First-principles data

Rb8Pt2AsP3 (Cm, monoclinic) by WC => DOS near E_F (about ±0.4 eV) 0.703 states/eV per atom
W2N (P63/mmc), neutral N vacancy, 24-atom cell by r²SCAN => DOS near E_F (about ±0.4 eV) 0.627 states/eV per atom
SrMg4AgZn2 (R-3m, rhombohedral), gold atom occupying a silver lattice site (Au_Ag), 1 in 4 by HSE06 => DOS near E_F (about ±0.4 eV) 0.363 states/eV per atom
Ba6Pt2PdAu (R3, rhombohedral) by WC => DOS near E_F (about ±0.4 eV) 0.554 states/eV per atom
Ca2ScPt4Si3 (C222, orthorhombic), neutral calcium vacancy (V_Ca), 30-atom cell by PBEsol (remark: doubtful: the average over energy may be far from the value at the Fermi level itself, and can even change the other way) => DOS near E_F (about ±0.4 eV) 0.554 states/eV per atom
CdSnS2 (P4/mmm), neutral Cd interstitial, 32-atom cell by BEEF-vdW => DOS near E_F (about ±0.4 eV) 0.199 states/eV per atom
α-Nb2C (Pnma, orthorhombic) by HSE06 => DOS near E_F (about ±0.4 eV) 0.227 states/eV per atom
Heusler ScNi2In, tantalum atom occupying a scandium lattice site (Ta_Sc), 1 in 8 by LDA => DOS near E_F (about ±0.4 eV) 0.677 states/eV per atom
Ba2CaAu (P4mm) by HSE06 => DOS near E_F (about ±0.4 eV) 0.839 states/eV per atom
Ge3Sb2SeTe5 (Cm), neutral Te vacancy (site 5 of 5), 33-atom cell by r2SCAN+rVV10 => DOS near E_F (about ±0.4 eV) 0.375 states/eV per atom
Cu2Cr3SbSe8 (R-3m, rhombohedral), neutral copper vacancy (V_Cu), 28-atom cell by PBEsol => DOS near E_F (about ±0.4 eV) 0.444 states/eV per atom, spin polarisation near the Fermi level 42.62 %, net spin magnetisation per cell 15.07 μ_B, highest spin magnetic moment among all atomic sites 2.679 μ_B
Ca3Pt4Zn7 (P-1, triclinic), cadmium atom occupying a zinc lattice site (Cd_Zn) (next to 3 Pt and 5 Zn), 1 in 14 by rev-vdW-DF2 => DOS near E_F (about ±0.4 eV) 0.380 states/eV per atom
BaAu6Si8 (R-3, rhombohedral) by HSE06 => DOS near E_F (about ±0.4 eV) 0.289 states/eV per atom
Ni5Cu3In4 (P3m1, trigonal), gold atom occupying a copper lattice site (Au_Cu) (next to 5 In and 9 Ni), 1 in 9 by HSE06 => DOS near E_F (about ±0.4 eV) 0.369 states/eV per atom
MgAgZn (P-6m2, hexagonal), cadmium atom occupying a zinc lattice site (Cd_Zn), 1 in 12 by HSE06 => DOS near E_F (about ±0.4 eV) 0.232 states/eV per atom
NbIr3 (Pm-3m, cubic) by r²SCAN => DOS near E_F (about ±0.4 eV) 0.384 states/eV per atom
RhCoP (P4/nmm), neutral Co vacancy, 24-atom cell by SOGGA => DOS near E_F (about ±0.4 eV) 0.840 states/eV per atom
TaNi5 (F-43m, cubic), copper atom occupying a nickel lattice site (Cu_Ni) (16-fold site), 1 in 20 by vdW-DF-cx => DOS near E_F (about ±0.4 eV) 0.802 states/eV per atom
Ti2VCN2 (I4/mmm), neutral V vacancy, 30-atom cell by r²SCAN => DOS near E_F (about ±0.4 eV) 0.281 states/eV per atom
Ba3SrCa2Tc2O12 (P-4, tetragonal) by HSE06 (remark: doubtful: the run may have ended in a false, metastable or unconverged electronic or spin state) => DOS near E_F (about ±0.4 eV) 0.418 states/eV per atom
FePt9Cu2 (P4/mmm, tetragonal), neutral platinum vacancy (V_Pt) (site 1 of 4), 48-atom cell by r²SCAN (remark: not the ground state) => DOS near E_F (about ±0.4 eV) 0.800 states/eV per atom, spin polarisation near the Fermi level -7.91 %, highest spin magnetic moment among all atomic sites 3.568 μ_B
A15 Cr3Rh (Pm-3n), V substituting for Cr, 1 in 24 by r²SCAN (remark: doubtful) => DOS near E_F (about ±0.4 eV) 0.982 states/eV per atom, spin polarisation near the Fermi level 0.77 %, net spin magnetisation per cell 1.901 μ_B, highest spin magnetic moment among all atomic sites 2.422 μ_B
SrIrZnO5 (C2/c, monoclinic), gallium atom occupying a zinc lattice site (Ga_Zn), 1 in 4 by BEEF-vdW => DOS near E_F (about ±0.4 eV) 0.564 states/eV per atom, spin polarisation near the Fermi level -10.27 %, net spin magnetisation per cell 5.193 μ_B, highest spin magnetic moment among all atomic sites 1.060 μ_B
B20 NiSi (P213), Sn substituting for Si, 1 in 16 by PBEsol => DOS near E_F (about ±0.4 eV) 0.372 states/eV per atom